Q: What does r²SCAN+rVV10 give for the reaction B-O + H2O → B-OH + H-O of one molecule with one B-O bond in Si28B6P4O75 model of BPSG with three B and two P for every 14 Si (at the TS of one bond taken as typical, 1.37 Å long, attacked B 3-fold coordinated by O, leaving O attached to 1 B and 1 Si at 138° from the bond) (remark: the glass is a bond-switching model)?
A: The Bader charge of the attacked B is 2.44 e, the Bader charge of the leaving O is -1.55 e, the Bader charge of the molecule's O is -1.36 e and the Bader charge of the transferred H is 0.65 e.

Q: What does r²SCAN+rVV10 give for the reaction B-N + H2O → B-OH + H-N of one molecule with one B-N bond in amorphous SiBCN (hydrogen content 8 at.%, cell composition Si28B24N54C8H10) (molecule adsorbed but not yet reacted at one 1.43 Å bond chosen as representative, with 3 N around the target B and 3 B around the leaving N, at 111° and 123° to the bond) (remark: the glass is a bond-switching model)?
A: The Bader charge of the attacked B is 2.26 e, the Bader charge of the leaving N is -2.26 e, the Bader charge of the molecule's O is -1.27 e and the Bader charge of the transferred H is 0.60 e.